DFT results

* Ag3 La2 Sr1 (space group P4/mmm): r2SCAN colour parameter L* 75, color coordinate a* 0.00, yellowness (b*) 9, colour coordinate C* (CIELAB) 9
* Nb1 Se2 Te1 (space group P2/m): r2SCAN+rVV10 colour parameter L* 73, color coordinate a* 3, yellowness (b*) 15, colour coordinate C* (CIELAB) 16